Simulation summary

BEEF-vdW on rev-vdW-DF2 geometries predicts that an ordered monolayer of the phosphonic acid C12H27O3P (R-PO(OH)2 → RPO3H* + ½ H2, R = dodecyl) on Al(111) (clean surface) (packing density 4.15 molecules/nm², 2 per supercell) (remark: not checked against measurements; a thicker slab binds a little more weakly) has a SAM formation energy per molecule vs the unfunctionalized surface and gas-phase precursor (negative if exothermic) of -2.97 eV.
a mean-field microkinetic model on optB88-vdW//rev-vdW-DF2 (worse than guessing on published processes) gives the thermal ABC-type ALD process CoCp(CO)2/O2/NH3 for Co on the Co(0001) surface (doses: 10 Pa for 2 s then 100 Pa for 10 s then 100 Pa for 10 s, with 5 s purges) (remark: this model missed its lab check; the model has no sink for the precursor's carbon, so any that stays limits growth; self-limited growth) a net Co loading per cycle at T = 400 °C of 4.2 atoms/nm².
HISS gives substitutional C on an O site with added H near the amorphous Al2O3/amorphous InGaZnO4 interface (0.1 Å into the a-InGaZnO4 from interface 2) (remark: one site in one model; includes a wider rearrangement of the stack; an unsure charge correction; its depth differs with its charge; the passivant doesn't stay bonded at the defect; not checked against measurements) an Eb(H) at EF = EV of a-InGaZnO4 (vs. free H atom, Eb > 0 means bound) of 5.75 eV and a H binding energy with EF at midgap of a-InGaZnO4 (free-atom reference, positive = bound) of 3.98 eV.
LC-ωPBE-D3(BJ)/SMD//B3LYP-D4 predicts that Hf–O bond cleavage in the hafnium silicate cluster model Hf(OSiH3)2(OH)–OSiH3 by HF with H3O⁺ in aqueous solution (pathway with the new ligand coordinating to the metal first, 3 additional explicit waters, preformed etchant complex at 1 mol/L) (remark: this method missed its lab check; the metal has fewer neighbors than in many solids, so may react far more easily than its film; the metal may hold too few waters; ωB97M-V's barriers on metals are below measured ones; forms with a further bridge, which can be much lower, were left out) has a largest free energy barrier at 25 °C measured from the reactants or any preceding on- or off-pathway minimum of 34.3 kJ mol⁻¹ and a log10 of the per-bond transition state theory rate in s⁻¹ at 25 °C with 1 M preformed etchant complex of 6.8.
HSE06 gives a carbon dopant on an oxygen site next to a lanthanum dopant on a hafnium site (C(O)–La(Hf)) in monoclinic HfO2 (charge 0, spin 1/2, on the O site with 4 Hf at a mean 2.20 Å, about C1 symmetry, nucleus: O with 1 C at 1.40 Å and 3 Hf at 2.21 to 2.38 Å, 1.4 Å from the atom with the most spin) a PAW-sphere p spin population of the atom of 0.149 electrons.
r2SCAN gives silicon substituting for nickel at the coincidence interface of NiAl(110) with N-terminated wurtzite-type AlN(000-1) (substituting at the Ni site of greatest compression, areal density one solute per 0.93 nm², 8:11 cell matching, rotation angle 12.4°, AlN in-plane strains of 3.7% and -2.7%) (remark: not checked against measurements; an idealized interface, with no sites tried inside the AlN) a segregation energy relative to a substitutional site in bulk NiAl (negative = favorable segregation) of -1.57 eV.
r2SCAN molecular dynamics gives one impact of a neutral 5 eV H atom on bare amorphous InGaZnO4 (incident along the normal, aimed at a point 0.1 Å from the highest In atom, on a line that passes 1.69 Å from O at the top and 0.10 Å from In 1.2 Å below the top, slab at 0 K) (remark: not checked against measurements; one trajectory, not a mean; a learned potential made the glass) an outgoing kinetic energy of the scattered hydrogen projectile of 4.70 eV, an energy ratio E1/E0 of the scattered H projectile of 93.9 %, a polar exit angle θf of scattered H, measured from the normal of 10 deg and a H scattering angle on reflection (0 = undeflected) of 170 deg.
PBEsol on r2SCAN geometries gives silver impurity atoms dissolved in RhSi (Pnma) (rich limits from the elemental reference phases or the onset of spontaneous vacancy formation, neglecting secondary compound phases) (remark: the same calculation in r2SCAN missed its lab check) an equilibrium Ea for Si-vacancy-assisted diffusion from the ground-state site, Rh-rich of 1.95 eV and an activation energy for Si-vacancy-mediated diffusion at equilibrium under Si-rich conditions, referenced to the most stable site of 6.77 eV.
r2SCAN+rVV10 predicts that a C atom (bonded to 3 C and Ru; one of 2 alike) of intact adsorbed Ru(EtCp)2 on bare Cu2O (111) substrate (0.81 nm⁻² coverage) (remark: another termination may be more stable; the surface is metastable, as it has a lower form) has a length of the shortest carbon–carbon bond of 1.43 Å, a longest C-C bond distance of 1.50 Å, a length of the C–Ru bond of 2.18 Å and a z − z(top heavy atom of the adsorbate-free surface) of 4.5 Å.
LAK on r2SCAN geometries predicts that an O atom (bonded to 2 In and 1 Ga; 2.53 Å from the defect) at interstitial H (charge -1; as a hydroxyl; nearest metals Ga at 2.4 Å, In at 2.4 Å, In at 2.5 Å, In at 2.7 Å and In at 3.5 Å) in non-crystalline In-Ga oxide of metal composition In:Ga = 3:1 (remark: such values missed their lab check; a learned potential made the glass; metals trap two of the electrons, and in HSE06 such forms are almost never as stable as charge +1; includes a lasting rearrangement of the glass; the sign means little, as η is near 1) has a nuclear quadrupole coupling constant C_Q of ¹⁷O of -4.02 MHz.
ωB97M-V/SMD//B3LYP-D4 predicts that OH⁻-induced rupture of the Ge–Ge bond in the model germanium cluster GeH(OH)2-GeH3 in water with N(CH3)4⁺ present (associative reaction path, 1 M etchant as a preformed complex, 3 added explicit waters) (remark: this method missed its lab check) has an electronic complexation energy (reactant complex minus separated reactants) of -59.6 kJ mol⁻¹, an electronic energy of the first saddle point (Ge–O bond making with 2 H transfers) relative to the separated-reactant asymptote of -29.0 kJ mol⁻¹, a ΔE_elec of the first intermediate (adduct) vs. separated reactants of -57.7 kJ mol⁻¹, an electronic energy at the second saddle point (breaking Ge···Ge bond) with the separated reactants taken as zero of -15.4 kJ mol⁻¹, a ΔEel(separated reactants → IM2, bond broken and new group on the central atom) of -27.6 kJ mol⁻¹ and a third-step (H transfer) transition-state electronic energy relative to the reactants at infinite separation of 11.1 kJ mol⁻¹.
r2SCAN predicts that a Ga atom (bonded to 4 O; 2.87 Å from the defect) at interstitial H (charge -1; as a hydroxyl; nearest metals Ga at 2.4 Å, Ga at 2.6 Å, In at 2.7 Å, Ga at 2.9 Å and In at 2.9 Å) in non-crystalline In-Ga oxide of metal composition In:Ga = 1:2 (remark: not checked against measurements; a learned potential made the glass; metals trap two of the electrons, and in HSE06 such forms are almost never as stable as charge +1; includes a lasting rearrangement of the glass; without the cell's charged background, about 0.2 eV higher per unit of positive charge; with the core hole its sign may differ) has a Ga 1s binding energy shift in the initial-state approximation, relative to the Ga mean in the pristine film of 0.20 eV and an initial-state Ga 1s core-level binding energy shift relative to the same atom in the defect-free structure of 0.01 eV.